Calculated properties

Mg4Au3Ga in R-3m / mBEEF / atomic volume 17 Å^3/atom
Mn2Co3Pt2Ni in I-4m2 / HSE06 (remark: doubtful: it includes the strain energy of another functional's geometry) / E_f -0.2 eV per atom
BaMn2NP in Cmcm / PBEsol (remark: not the ground state) / calculated density 6.675 g/cc / avg. NN distance r_NN 2.098 Å / lattice constant a 4.063 Å / b 10.64 Å / average nearest-neighbor distance at the 4-coordinate Ba site 2.693 Å
LiH3N3C3Se3Cl in R3m, at 8 GPa / HSE06+D3 / volume change -21.64 %
Te4As3PS2 in Cm / rVV10 / lattice constant a 19.61 Å / b 3.960 Å / lattice parameter c 6.957 Å / calculated density 5.145 g/cc / avg. NN distance r_NN 2.622 Å / angle between the a and c axes of the conventional cell 97.34 degrees
C6H5ClN2 in P-1 / r2SCAN+D3(BJ) (remark: doubtful) / m_h* (harmonic average over directions) 4.019 m₀
Cu4Al4Se7S in Imm2 / r²SCAN / theoretical E_gap 1.3 eV
sphalerite ZnTe / PBEsol / electron effective mass 0.08 m₀ [experiment: electron mass = 0.12 m_e (cubic (Td), single crystal)]
TaCo5Zn4 in P4/mmm / r²SCAN / magnetic moment per atom 0.6 Bohr magnetons per atom
Ti2Mo2Ru in I4/mmm, uniaxial ε_[100] = +2.4%, ε_⊥ = 0 / PBEsol / mean density of states in a window of roughly ±0.2 eV centred on E_F 0.500 states/eV per atom / E(ε) − E(0) 9.984 meV atom⁻¹ / uniaxial tensile stress (negative in compression) 9.461 GPa
BaCa2Cu2Si2 in R-3m / optPBE-vdW / mean density of states in a window of roughly ±0.2 eV centred on E_F 0.633 states/eV per atom
Ba3MoN3 in Cmcm / PBEsol / E_f -0.8 eV per atom